Computed values

WMoIrRh in Pmmm, neutral W vacancy, 32-atom cell by DFT (PBEsol) => DOS within ~0.4 eV of EF 0.706 states/eV per atom
ordered LaAs₀.₈Sb₀.₂ in Immm, neutral antimony-site vacancy, 50 atoms/cell by DFT (r2SCAN) => DOS within ~0.4 eV of EF 0.201 states/eV per atom
BaMg₄Ge₂Si in P4/mmm, neutral germanium-site vacancy, 32 atoms/cell by DFT (PBEsol) => DOS within ~0.4 eV of EF 0.210 states/eV per atom
Ta₃W₁₃ in Amm2, neutral tungsten-site vacancy (site 1 of 7), 32 atoms/cell by hybrid DFT (HSE06) => DOS within ~0.4 eV of EF 0.400 states/eV per atom
Sr2Pt4Zn3Al in P-4m2, Cu substituting for Pt (site 2 of 3), 25% Cu by hybrid DFT (HSE06) => DOS within ~0.4 eV of EF 0.344 states/eV per atom
V₄CrMn₃ in P4/mmm, tungsten dopant on a chromium site, 1/4 substitution by BEEF-vdW (remark: doubtful: the average over energy may be far from the value at the Fermi level itself, and can even change the other way) => DOS within ~0.4 eV of EF 0.603 states/eV per atom
Pd₂InF₈ in C2/m, neutral fluorine-site vacancy (site 3 of 3), 33 atoms/cell by DFT (PBEsol) (remark: doubtful: the average over energy may be far from the value at the Fermi level itself, and can even change the other way) => DOS within ~0.4 eV of EF 0.269 states/eV per atom
TiAl3-type Pd3In in I4/mmm, Si substituting for Pd (site 2 of 2), 1 in 24 by DFT (r2SCAN) => DOS within ~0.4 eV of EF 0.394 states/eV per atom
ordered Sn₀.₁Ge₀.₈Si₀.₁ in R3m by vdW-DF3-opt2 => DOS within ~0.4 eV of EF 0.059 states/eV per atom
orthorhombic La₂CoO₄ by hybrid DFT (HSE06) => DOS within ~0.4 eV of EF 0.000 states/eV per atom, max. atomic spin moment ms 2.647 μB [experiment: ordered moment 2.9 μB (for Co)]
Nb₂CN in P3m1, neutral carbon-site vacancy (site 2 of 2), 32 atoms/cell by HISS => DOS within ~0.4 eV of EF 0.308 states/eV per atom
VO₂ in P-1 by DFT (r2SCAN) => DOS within ~0.4 eV of EF 0.263 states/eV per atom, spin polarization around the Fermi energy 99.74 %, max. atomic spin moment ms 1.462 μB